Simulation summary

formula	space group	theory	remark	Pugh's ratio B/G	longitudinal wave velocity [km s⁻¹]	transverse elastic wave velocity vt [km s⁻¹]	Debye sound velocity vD [km s⁻¹]	Debye temperature TD [K]	amorphous limit of the lattice thermal conductivity [W/mK]
orthorhombic Rb2TlCl3	Immm, orthorhombic	r2SCAN+rVV10	-	2.54	2.83	1.44	1.61	148	0.30
monoclinic Ba5P8	C2/m, monoclinic	r2SCAN+rVV10	-	1.78	4.33	2.45	2.73	263	0.54
orthorhombic Ba2Fe2O5	Imma, orthorhombic	r2SCAN+U	-	2.09	5.63	3.04	3.39	412	1.1
Ag2As2O7	C2/c	DFT (r2SCAN)	-	2.57	3.89	1.97	2.21	270	0.73
BaTaNbS6	P3	r2SCAN+rVV10	-	2.46	3.33	1.71	1.91	196	0.45
tetragonal Sr2Ir4Ge3As	P-4m2, tetragonal	DFT (r2SCAN)	metallic, and in good metals electrons carry most of the heat	2.80	4.31	2.12	2.38	267	0.67
rhombohedral MgGa2Se2S2	R-3m, rhombohedral	r2SCAN+rVV10	-	1.75	4.09	2.33	2.59	274	0.61
YZr2InN	P4/mmm	DFT (r2SCAN)	metallic, and in good metals electrons carry most of the heat	2.49	5.29	2.71	3.03	335	0.82
rhombohedral YZr3Zn4	R-3m, rhombohedral	DFT (r2SCAN)	metallic, and in good metals electrons carry most of the heat	2.30	4.80	2.52	2.82	313	0.76
monoclinic Sc4BiSb2Se	P2/m, monoclinic	DFT (r2SCAN)	metallic, and in good metals electrons carry most of the heat	1.64	4.64	2.69	2.98	305	0.66
Ba2GaNbO6	Fm-3m	DFT (r2SCAN)	-	1.84	6.58	3.70	4.11	519	1.4
tetragonal AgIn4Ga	I4/mcm, tetragonal	DFT (r2SCAN)	metallic, and in good metals electrons carry most of the heat	11.7	2.72	0.75	0.86	89	0.29
α-HgCrO4	-	DFT (r2SCAN)	-	1.90	2.82	1.57	1.75	213	0.56
Mg3Ir4Sn	Pmmm	DFT (r2SCAN)	metallic, and in good metals electrons carry most of the heat	1.84	4.80	2.70	3.00	360	0.92
Hf3Ag2	I4/mmm	DFT (r2SCAN)	metallic, and in good metals electrons carry most of the heat	2.40	3.85	1.99	2.23	245	0.59
La3IrPd2Sn3	P-62m	DFT (r2SCAN)	metallic, and in good metals electrons carry most of the heat	2.15	4.11	2.20	2.46	255	0.57